Relaxed structures from a DFT study of interstitial In near the interface of amorphous Al2O3 on amorphous InGaZn4O7

They can include metastable forms and reference structures, such as a clean host or a free molecule. Learned potentials proposed many of the starting structures, and made any amorphous part.

A periodic cell (Al52Ga11In12O155Zn44, charge +1), relaxed in r2SCAN:
274
Lattice="11 0 0 0 11 0 0 0 25.5228" pbc="T T T"
Zn 3.592 4.385 0.037
O 2.179 0.311 0.071
Zn 0.536 1.313 0.148
Al 3.619 1.346 0.093
O 5.56 3.929 0.132
O 8.535 7.727 0.104
Al 10.656 4.577 0.278
Zn 2.326 6.949 0.342
Zn 10.524 7.888 0.417
Zn 5.131 8.601 0.393
Ga 6.653 0.507 0.462
In 7.485 5.815 0.502
O 7.017 9.736 0.556
O 3.262 8.828 0.785
Zn 8.611 2.327 1.36
O 3.038 5.594 1.452
O 6.077 7.172 1.487
O 4.013 1.895 1.736
O 10.386 1.535 1.79
O 7.792 4.093 1.945
O 6.896 1.357 2.074
O 10.802 4.474 2.074
O 0.963 7.649 2.051
In 7.858 8.509 2.05
In 5.793 3.192 2.25
Zn 4.539 6.404 2.445
Zn 1.32 5.727 2.486
O 9.012 6.845 2.548
Zn 2.501 8.826 2.649
Zn 10.864 10.932 2.763
O 9.643 9.449 2.925
Ga 3.06 1.084 3.118
Zn 0.17 2.778 3.143
O 1.827 10.644 3.092
O 4.888 4.715 3.376
In 9.061 5.015 3.395
Zn 10.636 7.759 3.531
O 7.051 9.615 3.636
O 1.958 2.464 3.704
O 3.914 7.845 3.669
Zn 6.465 0.575 3.877
O 4.484 0.472 4.093
O 6.471 2.547 4.419
O 1.702 5.474 4.375
Zn 5.559 8.623 4.434
Ga 8.79 9.994 4.574
O 9.962 3.473 4.67
In 3.13 3.991 4.668
O 10.449 0.109 4.82
O 1.094 8.307 4.904
O 7.693 5.182 5.047
Zn 5.747 5.569 4.974
Zn 1.195 10.239 5.048
O 10.007 6.385 5.108
Zn 2.859 7.148 5.258
O 7.877 0.328 5.54
O 6.432 7.261 5.641
In 7.912 3.254 5.708
In 0.265 4.824 5.798
O 9.011 8.683 5.842
In 4.947 2.574 5.94
O 4.037 5.514 5.928
Ga 8.231 6.925 5.904
Zn 4.135 10.885 5.887
O 5.345 9.516 6.109
Zn 9.64 0.972 6.364
O 2.331 10.994 6.394
In 10.857 7.906 6.599
O 1.62 3.513 6.716
O 3.284 7.861 7.046
Zn 6.782 10.561 6.964
Zn 1.631 1.588 7.085
O 5.386 1.006 7.171
O 6.165 3.796 7.298
Zn 5.344 8.024 7.332
O 8.54 2.319 7.36
O 0.607 6.102 7.497
Zn 4.705 5.08 7.729
O 8.768 6.869 7.748
O 10.88 1.297 7.815
Zn 2.586 9.5 7.806
O 0.66 9.213 7.903
Zn 2.381 6.726 8.301
Ga 1.951 3.809 8.547
O 6.781 9.409 8.508
Zn 6.977 2.49 8.602
O 5.624 6.552 8.598
Zn 4.247 1.076 8.756
Zn 9.906 2.754 8.772
O 2.582 2.093 8.927
Zn 10.204 5.688 8.948
Zn 7.349 5.763 8.894
Zn 0.096 10.724 8.89
O 3.198 5.032 9.061
O 3.866 10.212 9.093
In 8.509 8.467 9.228
O 8.646 4.46 9.276
O 0.364 3.987 9.465
O 9.46 10.188 9.843
O 5.766 1.614 9.854
O 2.396 7.649 9.961
O 8.592 2.083 10.124
Zn 5.714 10.05 10.104
O 10.352 7.155 10.236
O 7.51 7.123 10.483
Zn 5.501 7.182 10.455
O 1.207 10.938 10.459
Ga 8.479 0.439 10.905
In 2.856 9.535 10.892
In 2.19 1.69 11.062
Ga 8.382 3.705 11.108
Ga 0.999 7.256 11.056
Zn 3.427 5.115 11.205
O 6.573 3.987 11.308
O 4.781 8.749 11.328
Ga 5.424 2.524 11.39
O 7.048 10.491 11.426
O 3.7 3.199 11.545
Zn 0.398 4.378 11.451
Zn 10.738 10.038 11.588
O 3.588 0.311 11.822
O 9.586 4.955 11.808
Zn 8.933 6.954 11.808
O 1.66 5.765 12.044
O 4.893 6.09 12.003
O 1.12 8.768 12.093
O 0.703 2.638 12.18
O 9.665 0.442 12.307
O 9.35 8.665 12.689
Zn 6.457 5.304 12.801
O 8.422 2.712 12.891
Zn 7.688 9.608 13.029
O 5.646 1.675 13.127
Zn 4.742 7.773 13.066
Ga 10.146 2.022 13.187
Al 4.176 0.541 13.438
O 7.994 6.234 13.618
Zn 9.639 5.258 13.794
Zn 10.951 8.556 13.761
O 2.975 7.534 13.879
Zn 4.293 3.287 14.039
Al 1.974 6.069 14.029
Ga 7.1 2.45 14.132
O 6.335 8.315 14.132
Zn 1.574 2.663 14.17
O 2.692 4.425 14.222
O 0.182 6.642 14.227
O 3.203 1.66 14.278
O 6.169 4.092 14.347
O 4.22 9.981 14.345
O 0.204 1.244 14.429
O 10.488 3.707 14.397
O 7.169 10.653 14.612
O 1.215 9.617 14.845
Al 2.841 8.923 14.946
Al 7.577 7.315 14.987
Al 5.772 9.756 15.277
Al 0.35 10.994 15.567
O 7.798 1.898 15.758
O 9.075 7.804 15.832
O 9.692 10.41 15.944
Al 8.114 0.187 15.969
O 4.329 5.703 15.989
O 1.794 6.009 15.981
O 4.565 3.251 16.144
Al 10.73 3.755 16.12
Al 2.941 4.438 16.136
Al 5.875 4.78 16.065
Al 0.149 6.703 16.061
O 6.828 6.37 16.244
O 1.47 3.248 16.257
O 5.301 0.153 16.565
O 10.076 5.398 16.584
O 3.181 8.412 16.589
O 6.408 8.912 16.708
O 7.369 4.143 16.989
Al 9.724 8.963 16.971
O 0.876 0.522 17.08
Al 4.809 1.787 17.095
O 0.322 8.186 17.078
O 9.831 2.837 17.254
Al 3.498 6.5 17.393
Al 1.588 1.991 17.535
Al 7.935 2.515 17.537
Al 8.51 5.373 17.529
O 7.726 0.057 17.723
Al 6.411 7.469 17.803
Al 1.915 8.652 17.834
O 3.261 1.538 17.932
O 3.052 4.733 17.916
Al 6.076 10.264 17.986
O 6.136 2.327 18.198
O 5.015 6.55 18.417
O 7.771 6.613 18.574
O 2.42 7.197 18.626
O 9.454 9.439 18.662
O 2.22 10.037 18.837
O 1.072 2.943 18.927
O 8.753 1.917 19.129
Al 10.172 3.078 19.109
O 9.156 4.583 19.084
O 5.95 8.828 19.069
Al 8.927 0.153 19.241
Al 3.319 0.353 19.247
O 5.075 0.137 19.336
Al 2.49 4.184 19.464
Al 5.726 3.096 19.713
O 6.439 4.691 20.048
Al 9.996 8.507 20.047
O 3.922 3.108 20.086
O 1.127 5.295 20.068
Al 8.176 5.633 20.14
Al 5.174 5.928 20.062
O 0.721 8.412 20.126
O 10.67 0.255 20.255
Al 2.01 6.962 20.33
Al 1.179 10.142 20.411
O 9.348 6.992 20.457
O 3.554 5.586 20.634
Al 5.004 8.655 20.555
O 7.736 10.792 20.551
O 2.432 0.436 20.786
Al 6.088 0.342 20.87
O 10.515 3.035 20.956
O 3.278 8.354 20.979
O 5.885 2.069 21.146
O 5.825 7.167 21.164
Al 0.57 4.36 21.42
O 9.53 9.188 21.637
Al 10.74 1.427 21.662
O 5.274 9.98 21.669
Al 4.224 2.628 21.825
O 8.356 5.562 22.006
O 2.18 3.749 22.051
O 1.816 6.646 22.145
Al 9.029 7.306 22.176
Al 8.399 10.47 22.212
O 0.958 10.05 22.351
O 9.224 1.118 22.501
Al 3.275 5.345 22.501
Al 2.344 0.31 22.575
Al 2.946 8.086 22.749
O 3.947 1.15 22.769
O 4.687 4.079 22.791
O 6.823 0.315 22.989
O 1.059 1.596 22.952
O 10.787 4.827 22.954
Al 5.948 7.246 23.032
O 7.612 7.966 22.95
O 4.189 6.848 23.151
O 7.545 3.381 23.34
Al 8.963 4.565 23.277
O 10.424 7.497 23.29
Al 10.617 9.314 23.37
Al 5.047 10.574 23.389
Al 7.885 1.664 23.505
O 3.243 9.857 23.511
Al 0.811 6.361 23.66
Al 1.657 3.251 23.777
Al 6.031 4.211 23.932
O 8.963 9.949 23.887
O 2.285 5.087 24.097
O 6.495 5.888 24.124
O 5.751 8.864 24.098
O 1.93 7.87 24.244
Al 7.684 8.893 24.508
O 3.017 2.725 24.791
Al 2.129 9.571 25.046
O 5.037 0.418 25.088
O 0.376 3.148 25.079
O 9.059 4.75 25.052
O 0.296 9.555 25.09
O 8.012 1.498 25.231
O 0.353 6.141 25.436

A periodic cell (Al52Ga11In12O155Zn44, charge +2, net moment 1 μB), relaxed in r2SCAN:
274
Lattice="11 0 0 0 11 0 0 0 25.5228" pbc="T T T"
Zn 3.585 4.38 0.036
Zn 0.54 1.295 0.148
O 5.535 3.918 0.115
O 8.602 7.754 0.14
Zn 2.432 6.848 0.18
Al 10.675 4.582 0.325
Zn 10.579 7.9 0.432
Zn 5.11 8.633 0.373
Ga 6.665 0.498 0.459
In 7.541 5.812 0.631
O 7.056 9.742 0.589
O 3.22 8.779 0.783
Zn 8.658 2.281 1.416
O 3.025 5.602 1.461
O 5.984 7.223 1.452
O 3.961 1.904 1.661
O 10.433 1.512 1.814
O 6.804 1.351 2.111
In 5.699 3.195 2.133
O 7.755 3.901 2.055
O 10.813 4.459 2.125
In 7.863 8.422 2.056
O 0.82 7.608 2.161
Zn 4.503 6.466 2.412
Zn 1.315 5.725 2.499
O 8.543 6.503 2.5
Zn 2.361 8.809 2.578
Zn 10.795 10.858 2.779
Ga 2.983 0.939 2.919
O 1.704 10.616 2.901
O 9.583 9.355 3.028
Zn 0.333 2.765 3.111
O 4.928 4.775 3.322
Zn 6.292 0.317 3.618
In 8.97 4.804 3.567
O 7.013 9.469 3.616
Zn 10.657 7.806 3.691
O 2.125 2.367 3.782
O 3.788 7.866 3.819
O 4.342 10.982 3.753
O 1.855 5.382 4.378
Zn 5.537 8.637 4.466
Ga 8.651 10.054 4.614
O 10.198 3.36 4.697
In 3.376 3.811 4.664
O 10.194 0.27 4.769
O 5.164 2.551 4.805
Zn 5.826 5.624 4.859
O 9.963 6.378 5.023
O 1.072 8.56 5.014
O 7.488 0.424 5.268
O 7.614 4.915 5.264
Zn 3.002 6.692 5.305
Zn 3.042 9.237 5.358
O 6.424 7.302 5.647
Zn 0.678 10.445 5.606
In 4.428 0.753 5.713
In 0.362 4.783 5.766
Zn 9.587 1.739 5.889
Ga 8.219 6.893 5.912
O 8.962 8.722 5.857
O 4.227 5.249 5.977
O 4.994 9.704 6.056
O 2.472 0.137 6.18
In 6.707 3.127 6.157
O 1.907 3.554 6.653
In 10.785 7.913 6.673
O 3.203 7.874 6.907
Zn 6.835 10.757 6.973
Zn 1.655 1.634 7.092
O 8.311 2.353 7.198
O 5.618 1.347 7.316
O 0.626 6.134 7.429
Zn 5.391 8.251 7.372
O 0.607 9.626 7.519
O 10.814 1.528 7.577
O 8.808 6.894 7.727
Zn 4.68 5.149 7.877
O 6.236 4.048 8.011
Zn 2.48 9.447 8.067
Zn 2.391 6.698 8.251
O 6.757 9.514 8.404
Ga 2.001 3.831 8.532
Zn 9.752 2.874 8.587
O 5.572 6.75 8.567
Zn 4.283 1.159 8.758
Zn 6.958 2.398 8.839
Zn 7.278 5.649 8.828
Zn 10.968 10.991 8.767
O 2.604 2.11 8.908
Zn 10.219 5.709 8.941
O 3.154 5.121 9.135
O 3.885 10.279 9.063
In 8.433 8.492 9.211
O 8.742 4.48 9.317
O 0.396 4.011 9.389
O 2.195 7.974 9.659
O 9.476 10.209 9.732
O 5.738 1.404 10.046
O 8.56 2.074 10.075
Zn 5.709 10.172 10.136
O 10.366 7.215 10.168
O 1.19 10.987 10.305
O 7.527 7.075 10.429
Zn 5.538 7.232 10.45
Ga 8.514 0.425 10.874
In 2.873 9.625 10.928
In 2.147 1.725 11.037
Ga 1.022 7.335 10.951
Ga 8.42 3.715 11.115
O 6.592 3.954 11.313
Zn 3.466 5.105 11.295
O 4.762 8.791 11.307
Zn 0.426 4.442 11.366
O 7.182 10.325 11.362
Ga 5.42 2.511 11.463
O 3.702 3.195 11.507
Zn 10.762 10.04 11.477
O 9.618 4.983 11.81
Zn 8.956 6.967 11.772
O 3.5 0.364 11.901
O 1.699 5.859 11.922
O 4.942 6.13 11.993
O 1.177 8.813 12.034
O 9.746 0.482 12.219
O 0.715 2.718 12.16
O 9.425 8.685 12.624
Zn 6.495 5.315 12.794
O 8.439 2.698 12.871
Zn 4.78 7.81 13.066
Zn 7.76 9.593 13.058
O 5.654 1.665 13.178
Ga 10.178 2.047 13.163
Al 4.152 0.58 13.5
O 8.026 6.264 13.605
Zn 0.012 8.594 13.715
Zn 9.682 5.289 13.786
O 3.007 7.572 13.867
Al 2 6.122 14.049
Ga 7.13 2.47 14.145
Zn 4.323 3.316 14.117
O 6.373 8.341 14.127
Zn 1.585 2.713 14.165
O 2.718 4.476 14.186
O 0.211 6.677 14.194
O 6.198 4.115 14.349
O 0.247 1.248 14.375
O 3.216 1.714 14.353
O 10.497 3.718 14.396
O 4.249 10.005 14.36
O 7.225 10.668 14.607
O 1.252 9.638 14.822
Al 7.607 7.329 14.99
Al 2.874 8.945 14.96
Al 5.813 9.788 15.278
Al 0.384 0.019 15.543
O 7.826 1.922 15.766
O 9.117 7.827 15.82
O 9.728 10.438 15.94
Al 8.15 0.213 15.978
O 4.344 5.738 15.993
O 1.792 6.039 15.959
Al 0.144 6.747 16.04
Al 10.749 3.788 16.12
Al 2.943 4.493 16.143
Al 5.898 4.81 16.082
O 1.493 3.289 16.246
O 4.604 3.294 16.172
O 6.845 6.398 16.244
O 5.345 0.187 16.556
O 10.092 5.428 16.573
O 3.208 8.433 16.599
O 6.433 8.934 16.71
O 0.918 0.557 17.046
O 7.394 4.17 16.995
Al 9.753 8.994 16.973
Al 4.843 1.814 17.108
O 0.35 8.218 17.068
O 9.857 2.868 17.255
Al 3.542 6.534 17.419
Al 1.623 2.021 17.521
Al 7.962 2.543 17.548
Al 8.545 5.387 17.544
O 7.757 0.072 17.727
Al 6.446 7.493 17.814
Al 1.935 8.677 17.839
O 3.291 1.564 17.934
O 3.066 4.771 17.92
Al 6.104 10.284 17.987
O 6.168 2.351 18.214
O 5.053 6.569 18.434
O 7.803 6.631 18.578
O 2.444 7.225 18.631
O 9.482 9.456 18.667
O 2.227 10.068 18.838
O 1.102 2.962 18.919
O 8.787 1.935 19.128
Al 10.205 3.097 19.11
O 9.185 4.6 19.093
O 5.987 8.848 19.077
Al 8.955 0.172 19.25
O 5.096 0.157 19.326
Al 3.336 0.375 19.251
Al 2.51 4.204 19.467
Al 5.747 3.117 19.728
O 3.94 3.129 20.101
O 6.467 4.71 20.064
O 1.145 5.314 20.065
Al 5.204 5.948 20.084
O 0.741 8.432 20.138
Al 10.014 8.523 20.059
Al 8.202 5.644 20.154
O 10.688 0.274 20.267
Al 2.029 6.979 20.331
Al 1.197 10.164 20.42
O 9.365 7.007 20.472
O 3.578 5.607 20.639
Al 5.039 8.669 20.566
O 7.761 10.822 20.56
O 2.461 0.447 20.799
Al 6.11 0.363 20.855
O 10.543 3.058 20.952
O 3.309 8.365 20.976
O 5.899 2.083 21.158
O 5.852 7.184 21.192
Al 0.582 4.391 21.423
O 9.539 9.206 21.647
Al 10.749 1.453 21.667
O 5.304 10.006 21.664
Al 4.247 2.645 21.844
O 8.378 5.573 22.029
O 2.189 3.789 22.07
O 1.831 6.654 22.142
Al 9.036 7.322 22.188
Al 8.416 10.499 22.227
O 0.976 10.067 22.367
O 9.242 1.148 22.522
Al 3.293 5.365 22.502
Al 2.358 0.327 22.588
Al 2.965 8.104 22.737
O 3.961 1.169 22.799
O 4.714 4.11 22.796
O 1.067 1.621 22.949
O 6.848 0.334 23.016
O 10.805 4.831 22.977
O 7.637 7.973 22.991
Al 5.975 7.258 23.074
O 4.206 6.868 23.176
Al 8.97 4.593 23.325
O 10.43 7.512 23.298
O 7.564 3.399 23.376
Al 10.63 9.33 23.378
Al 5.081 10.575 23.384
Al 7.907 1.681 23.539
O 3.274 9.855 23.504
Al 0.802 6.377 23.651
Al 1.634 3.27 23.771
Al 6.057 4.249 23.942
O 8.986 9.974 23.899
O 2.309 5.136 24.115
O 5.777 8.891 24.108
O 6.533 5.912 24.197
O 1.92 7.894 24.214
Al 7.727 8.906 24.542
O 3.02 2.757 24.744
Al 2.135 9.569 25.029
O 5.058 0.409 25.087
O 0.397 3.157 25.112
O 9.073 4.748 25.11
O 0.308 9.569 25.107
O 8.02 1.51 25.276
O 2.202 0.322 25.514
Al 3.631 1.36 25.514
O 0.383 6.145 25.451

A periodic cell (Al52Ga11In12O155Zn44, net moment 1 μB), relaxed in r2SCAN:
274
Lattice="11 0 0 0 11 0 0 0 25.5228" pbc="T T T"
Al 3.632 1.348 0.013
Zn 3.585 4.36 0.113
O 8.589 7.747 0.133
Zn 0.524 1.3 0.159
O 5.538 3.926 0.173
Al 10.632 4.581 0.312
Zn 2.347 6.868 0.254
Zn 5.096 8.601 0.374
Ga 6.639 0.472 0.466
Zn 10.551 7.895 0.462
O 7.024 9.709 0.556
In 7.497 5.793 0.658
O 3.207 8.793 0.767
Zn 8.603 2.224 1.406
O 3.009 5.613 1.489
O 5.956 7.221 1.477
O 4.016 1.875 1.661
O 10.384 1.445 1.779
O 7.764 3.908 2.008
O 6.856 1.288 2.083
O 10.755 4.475 2.099
O 0.85 7.589 2.12
In 7.857 8.458 2.061
In 5.75 3.158 2.303
Zn 1.292 5.669 2.528
Zn 4.494 6.457 2.486
O 8.507 6.528 2.487
Zn 2.378 8.791 2.581
Zn 10.861 10.842 2.794
Ga 2.957 1.057 2.945
O 9.645 9.31 2.993
O 1.792 10.609 2.988
Zn 0.17 2.746 3.102
O 4.851 4.768 3.405
In 8.944 4.812 3.534
O 1.993 2.506 3.561
O 7.079 9.599 3.615
Zn 10.677 7.739 3.688
O 3.848 8.02 3.808
O 4.352 0.289 3.949
Zn 6.462 0.524 3.853
O 6.09 2.446 4.413
O 1.739 5.47 4.424
Zn 5.739 8.582 4.49
Ga 8.786 10.003 4.625
O 10.082 3.322 4.694
O 10.391 0.165 4.77
In 3.169 3.938 4.78
Zn 5.713 5.618 4.964
O 9.933 6.328 4.985
O 1.069 8.346 5.019
Zn 3.579 9.812 5.02
O 7.613 5.032 5.225
Zn 2.768 7.046 5.293
O 7.819 0.385 5.429
Zn 0.905 10.271 5.516
In 4.326 1.662 5.628
O 6.438 7.268 5.704
In 0.225 4.789 5.794
O 8.998 8.648 5.849
Ga 8.233 6.846 5.913
Zn 9.595 1.535 5.956
O 4.057 5.468 5.999
O 5.217 9.692 6.045
In 7.009 3.207 6.095
O 2.574 0.124 6.217
O 1.686 3.576 6.714
In 10.794 7.906 6.732
Zn 6.689 10.726 6.891
O 3.277 7.959 6.981
Zn 1.653 1.62 7.059
O 5.665 1.405 7.215
O 8.444 2.423 7.283
Zn 5.348 8.205 7.353
O 0.621 6.132 7.492
O 0.698 9.59 7.511
O 10.841 1.455 7.616
O 8.801 6.868 7.746
Zn 4.672 5.168 7.82
Zn 2.681 9.651 7.751
O 6.263 4.082 7.895
Zn 2.425 6.786 8.257
O 6.715 9.538 8.438
Ga 1.966 3.86 8.541
Zn 4.321 1.2 8.648
Zn 9.841 2.854 8.649
O 5.593 6.725 8.591
Zn 6.988 2.414 8.766
Zn 7.281 5.649 8.818
Zn -0.001 10.898 8.753
O 2.628 2.141 8.887
Zn 10.23 5.711 8.984
O 3.157 5.117 9.125
O 3.894 10.349 9.058
In 8.377 8.503 9.163
O 8.737 4.497 9.353
O 0.398 3.98 9.48
O 2.317 7.824 9.835
O 9.481 10.171 9.758
O 5.746 1.462 9.981
O 8.582 2.078 10.093
Zn 5.714 10.208 10.117
O 10.415 7.174 10.251
O 1.181 10.985 10.317
Zn 5.535 7.268 10.443
O 7.53 7.11 10.454
In 2.861 9.623 10.832
Ga 8.532 0.425 10.873
In 2.163 1.726 10.994
Ga 1.062 7.294 11.044
Ga 8.42 3.717 11.114
Zn 3.477 5.122 11.215
O 6.594 3.954 11.332
O 4.774 8.83 11.305
Ga 5.422 2.51 11.432
Zn 0.428 4.422 11.437
O 7.147 10.415 11.402
Zn 10.765 10.013 11.47
O 3.71 3.207 11.55
O 9.616 4.968 11.848
Zn 8.975 6.974 11.757
O 3.492 0.353 11.877
O 1.714 5.811 12.039
O 4.929 6.141 11.985
O 1.177 8.819 12.075
O 9.758 0.458 12.233
O 0.74 2.678 12.194
O 9.402 8.674 12.671
Zn 6.481 5.327 12.783
O 8.441 2.68 12.886
Zn 4.749 7.832 13.031
Zn 7.738 9.595 13.042
O 5.638 1.663 13.165
Ga 10.178 2.026 13.161
Al 4.136 0.565 13.472
O 8.005 6.257 13.62
Zn 0.006 8.591 13.727
Zn 9.664 5.301 13.804
O 3.006 7.555 13.891
Al 2.005 6.094 14.026
Ga 7.117 2.459 14.134
Zn 4.309 3.299 14.059
O 6.345 8.336 14.128
Zn 1.586 2.688 14.16
O 2.715 4.448 14.229
O 0.219 6.675 14.236
O 6.187 4.105 14.342
O 0.206 1.268 14.436
O 3.212 1.684 14.361
O 10.501 3.735 14.399
O 4.232 10 14.358
O 7.207 10.656 14.617
O 1.242 9.641 14.85
Al 7.577 7.328 14.986
Al 2.862 8.939 14.96
Al 5.792 9.776 15.273
Al 0.369 0.014 15.568
O 7.805 1.91 15.77
O 9.06 7.83 15.845
Al 8.134 0.202 15.979
O 4.344 5.718 16.004
O 1.823 6.028 15.996
O 9.714 10.43 15.954
Al 10.745 3.776 16.118
Al 2.957 4.454 16.145
Al 5.89 4.793 16.065
Al 0.182 6.72 16.066
O 4.592 3.274 16.159
O 6.831 6.386 16.249
O 1.484 3.272 16.262
O 5.323 0.175 16.563
O 10.097 5.424 16.592
O 3.19 8.429 16.605
O 6.385 8.92 16.713
O 7.387 4.163 16.986
Al 9.734 8.978 16.971
O 0.897 0.541 17.08
Al 4.826 1.802 17.098
O 0.334 8.204 17.076
O 9.846 2.861 17.254
Al 3.502 6.512 17.402
Al 1.608 2.01 17.534
Al 7.95 2.541 17.539
Al 8.526 5.393 17.532
O 7.737 0.048 17.726
Al 6.413 7.479 17.809
Al 1.922 8.667 17.844
O 3.279 1.552 17.939
O 3.066 4.739 17.931
Al 6.081 10.272 17.991
O 6.153 2.343 18.204
O 5.014 6.571 18.436
O 7.773 6.621 18.581
O 2.413 7.203 18.629
O 9.47 9.444 18.666
O 2.225 10.052 18.847
O 1.086 2.949 18.931
O 8.77 1.923 19.118
Al 10.187 3.089 19.108
O 9.16 4.59 19.085
O 5.969 8.838 19.081
Al 8.936 0.158 19.242
O 5.086 0.153 19.338
Al 3.327 0.367 19.259
Al 2.497 4.192 19.481
Al 5.728 3.099 19.72
O 6.44 4.695 20.049
O 3.925 3.106 20.11
O 1.123 5.3 20.067
Al 8.177 5.634 20.146
Al 5.176 5.932 20.076
O 0.726 8.424 20.137
Al 9.999 8.508 20.052
O 10.671 0.269 20.261
Al 2.011 6.964 20.334
Al 1.176 10.157 20.421
O 9.357 6.988 20.46
O 7.745 10.805 20.547
O 3.556 5.581 20.641
Al 5.017 8.647 20.562
O 2.438 0.439 20.798
Al 6.101 0.348 20.883
O 10.521 3.048 20.95
O 3.288 8.34 20.975
O 5.897 2.078 21.154
O 5.833 7.163 21.183
Al 0.558 4.381 21.43
O 9.516 9.191 21.63
Al 10.735 1.445 21.669
O 5.271 9.983 21.657
Al 4.251 2.634 21.851
O 8.346 5.566 22.012
O 2.165 3.781 22.072
O 1.813 6.639 22.143
Al 9.022 7.311 22.177
Al 8.403 10.486 22.213
O 0.944 10.071 22.36
O 9.217 1.139 22.505
Al 3.273 5.343 22.519
Al 2.337 0.324 22.589
Al 2.95 8.08 22.743
O 3.946 1.156 22.784
O 4.698 4.091 22.813
O 1.053 1.618 22.949
O 6.821 0.321 22.962
O 10.767 4.836 22.965
O 7.62 7.956 22.979
Al 5.958 7.235 23.069
O 4.19 6.844 23.162
Al 8.928 4.594 23.321
O 10.42 7.506 23.276
O 7.527 3.392 23.369
Al 10.614 9.318 23.383
Al 5.055 10.546 23.381
Al 7.872 1.673 23.515
O 3.244 9.844 23.49
Al 0.787 6.365 23.656
Al 1.639 3.274 23.792
O 8.964 9.959 23.882
Al 6.025 4.234 23.991
O 2.286 5.114 24.123
O 5.745 8.866 24.088
O 6.513 5.902 24.194
O 1.911 7.875 24.219
Al 7.713 8.882 24.535
O 3.022 2.751 24.765
Al 2.119 9.564 25.026
O 5.041 0.388 25.061
O 0.378 3.159 25.105
O 9.039 4.758 25.089
O 0.294 9.555 25.098
O 7.989 1.471 25.233
O 0.346 6.141 25.435
O 2.186 0.322 25.508
